* W₂ReMoSn₂ (Cmcm): r2SCAN+rVV10 energy of formation 0.06 eV/atom
* ordered InTe₀.₅Se₀.₅ (R3̄m): GGA-PBEsol energy of formation -0.35 eV/atom
* HfZr3Ti4Mn4Ru4 (P-43m): GGA-PBEsol energy of formation -0.41 eV/atom
* Ba₃As₂Bi (P6̄2m): revTPSS (remark: doubtful: it includes the strain energy of another functional's geometry) energy of formation -1.05 eV/atom
* V₅Ru₃ (Cmmm): PET-OMat-S (machine-learned potential) energy of formation -0.30 eV/atom
* MgHg4Se5 (I-4m2): PET-MAD-S 1.6+D3(BJ) (machine-learned potential) energy of formation -0.49 eV/atom
* Cs₂InCrI₆ (Fm3̄m): TPSS (remark: not the ground state; doubtful: it includes the strain energy of another functional's geometry) energy of formation -1.00 eV/atom
* Pd₃AuSb₈ (R3̄): DFT-LDA (remark: doubtful: it includes the strain energy of another functional's geometry) energy of formation -0.31 eV/atom
* RuRhCoAl (P3m1): r²SCAN energy of formation -0.23 eV/atom
* Co₂PtNiCu₄ (P3m1): r²SCAN energy of formation 0.08 eV/atom
* VSn2S5Se (Cm), sheet, 1 layer: HSE06+D3(BJ) (remark: doubtful: it includes the strain energy of another functional's geometry) energy of formation -0.52 eV/atom
* Nb₄WC₂N₃ (P3m1): HSE energy of formation -0.70 eV/atom
* BeAg₂GeS₄ (I4̄): PBEsol+D3(BJ) (remark: doubtful: it includes the strain energy of another functional's geometry) energy of formation -0.49 eV/atom
* ordered Cs₀.₅Rb₀.₅LiCdTe₂ (C222): MS-PBEl energy of formation -0.93 eV/atom
* Rb₂MnI₆ (Fm3̄m): GGA-PBEsol energy of formation -1.03 eV/atom
* Sr₆Se₂Te₃S (Cm): PET-OMAD-S (machine-learned potential) energy of formation -1.91 eV/atom
* Ca₂Rh₂Zn (C2/c): GGA-PBEsol energy of formation -0.39 eV/atom
* Sc₅Sb₄S (Immm): MACE-MPA-0 (machine-learned potential) energy of formation -1.09 eV/atom
* Sr2ZnGa2 (C2/m): MACE-MPA-0 (machine-learned potential) energy of formation -0.39 eV/atom
* Zr₂Sn (P4/nmm): WC (remark: doubtful: it includes the strain energy of another functional's geometry) energy of formation -0.50 eV/atom
* CuGeO₃ (copper germanate) (C2/m), nanosheet, 1-layer: r²SCAN (remark: not the ground state; doubtful: it includes the strain energy of another functional's geometry) energy of formation -1.31 eV/atom
* Ba5Bi2O2 (C2/m): r²SCAN energy of formation -1.88 eV/atom
* ScTi₂Ir₉ (P4/mmm): TM (remark: doubtful: it includes the strain energy of another functional's geometry) energy of formation -0.65 eV/atom
* SnO₂ (stannic oxide) (Pnma): r²SCAN energy of formation -1.73 eV/atom; vs lab value: SnO2 (P42/mnm): formation enthalpy -138.7 kcal/mol, or -2.005 eV/atom (298 K, CO/CO2 equilibrium)